Calculated properties

Calculations on Sc2CoPt3Si4 [No. 115] with r²SCAN yield a C11 of 209 GPa, a C12 of 105 GPa, a C13 of 146 GPa, a C33 of 279 GPa, a C44 of 66.0 GPa and a C66 of 81.9 GPa.
Calculations on Ba3In2SnBi6 [No. 164] with r2SCAN+rVV10 yield a C11 of 37.6 GPa, a C12 of 24.7 GPa, a C13 of 26.1 GPa, a C33 of 38.3 GPa, a C44 of 14.4 GPa and a C14 of 3.0 GPa.
Calculations on GeNb2Te4 [P21/c] with r2SCAN+rVV10 yield a C46 of 2.4 GPa.
With r2SCAN+rVV10, we obtain for HgCd2Te3 [No. 36] a C44 of 10.9 GPa, a C55 of 10.8 GPa and a C66 of 12.1 GPa.
Calculations on CaLaIrCu [No. 38] with r²SCAN yield a C44 of 29.9 GPa, a C55 of 31.1 GPa and a C66 of 29.3 GPa.
Calculations on Mg4InGa [No. 12] with r²SCAN yield a C44 of 16.6 GPa, a C55 of 20.7 GPa, a C66 of 16.6 GPa, a C15 of -2.0 GPa, a C25 of 0.3 GPa and a C35 of -2.1 GPa.
Calculations on BaSc2(P2O7)2 [No. 2] with r²SCAN yield a C45 of -1.2 GPa, a C46 of 1.7 GPa and a C56 of -3.3 GPa.
Calculations on C15H8Br2N2 [No. 2] with r2SCAN+rVV10 yield a C45 of -1.3 GPa, a C46 of -0.4 GPa and a C56 of -0.9 GPa.